BEEF-vdW on rev-vdW-DF2 geometries predicts that an ordered monolayer of the carboxylic acid C5H10O2 (R-COOH → RCOO* + ½ H2, R = butyl) on unfunctionalized TiC(100) (packing density 3.57 molecules/nm², 1 per supercell) (remark: not checked against measurements) has a reaction energy per molecule (from the uncoated surface and the gas, negative if favourable) of -1.04 eV and a work function of the uncoated surface of 4.65 eV.

r2SCAN ΔSCF on r2SCAN+rVV10 geometries gives an O atom (bonded to C, and to Zr of the surface) of intact adsorbed benzaldehyde on (1̄11)-oriented monoclinic ZrO₂ after surface hydroxylation (4.5 × 10¹⁴ OH/cm² in bridging sites) (surface concentration Γ = 0.75 nm⁻²) (remark: its lab check passed, but had no case like this; a bond of the surface opens) a core-level O 1s binding energy (from the vacuum level of the adsorbate-free surface, calibrated to one measured line) of 535.43 eV, a core-level O 1s binding-energy shift (relative to the substrate's own line) of 0.77 eV, an initial-state part of the O 1s shift (relative to the substrate's own line) of -0.20 eV and a final-state (screening) part of the O 1s shift (relative to the substrate's own line) of 0.97 eV.

LAK ΔSCF on r2SCAN geometries predicts that an In atom (with a share of the trapped electrons; neighbours O at 2.12, 2.19 and 2.23 Å; nearest metal Zn at 2.57 Å; 3.89 Å from the defect) at an O vacancy holding one H (charge -1; as H on metal; the missing O was bonded to 1 In and 3 Zn; nearest metals Zn at 1.7 Å, Zn at 1.9 Å, Zn at 2.0 Å, In at 2.4 Å and Zn at 3.6 Å) in amorphous 1:1:4 indium-gallium-zinc oxide (remark: not checked against measurements; a learned potential made the glass; it may ionize in a larger cell; metals trap two of the electrons, and in HSE06 such forms are almost never as stable as charge +1; includes a lasting rearrangement of the glass; without the cell's charged background, about 0.2 eV higher per unit of positive charge) has a core-level In 3d binding-energy shift (relative to its element's mean in the defect-free film) of -0.51 eV.

optB88-vdW//rev-vdW-DF2 predicts that the reaction Ti(N(CH3)2)Cl* → Ti(N(CH3)2)* + Cl* on Si/Ti-terminated Ti5Si3(0001) (remark: this method puts whole depositions too far uphill; the program warned about an electronic state) has a reaction energy (each species adsorbed separately) of -0.31 eV.

DD-r2SCAN gives Y on La's site next to Y on La's site in hexagonal La2O3 (P-3m1) (in its lowest form at each charge) (remark: the supercell may bias an open shell's anisotropy; not checked against measurements) a lowest principal value of the elastic dipole (positive if it expands the crystal) (charge +1, Fermi level at the valence band top) of -13.0 eV, a middle principal value of the elastic dipole (positive if it expands the crystal) (charge +1, Fermi level at the valence band top) of -8.4 eV and a highest principal value of the elastic dipole (positive if it expands the crystal) (charge +1, Fermi level at the valence band top) of -6.5 eV.

rev-vdW-DF2 predicts that the elementary step AlI₃* → AlI₂* + I* on the Al/Sc-terminated Al₃Sc(111) surface precovered by 2.5 Me-amd nm⁻² (2.03 nm² cell, Me-amd: N,N'-dimethylacetamidinate) (remark: this method missed its lab check on clean surfaces' barriers; an adsorbed state may be short-lived; it may split as it lands) has an activation barrier from the adsorbed reactant of 0.17 eV.

r2SCAN ΔSCF on HSE06 geometries gives a Si atom (bonded to 1 O at 1.68 Å, 2 Si at 2.39 to 2.48 Å and 1 Ge at 2.47 Å; 1.3 Å from the defect's centre; 0.3 Å into the Si0.5Ge0.5 from the Si0.5Ge0.5/SiO2 interface at the channel's upper face) at an O vacancy (charge 0; 0.1 Å into the amorphous SiO2 from the Si0.5Ge0.5/SiO2 interface at the channel's upper face) in a stack of HfO₂/SiO₂/strained-Si₀.₅Ge₀.₅(001) stack (Si in-plane lattice parameter) (remark: atoms' shifts narrowly missed their lab check; one small model of the interface; the alloy is an ordered stand-in; the frozen core made Si's shifts 12% too large in test molecules) a core-level Si 2p binding-energy shift (relative to the same atom without the defect) of -0.71 eV.

r2SCAN meta-GGA gives an O atom (of a hydroxyl; neighbours In at 2.13 Å (which has 5 O), In at 2.14 Å (6 O); H at 0.977 Å; 0.98 Å from the defect) at interstitial H (charge +1; as a hydroxyl; nearest metals In at 2.6 Å, In at 2.8 Å, In at 2.8 Å, Ga at 3.3 Å and In at 3.6 Å) in amorphous In-Ga-O with In:Ga = 2:1 (remark: such values missed their lab check; a learned potential made the glass) a quadrupole coupling C_Q of ¹⁷O of 7.32 MHz and a field-gradient asymmetry η of 0.56.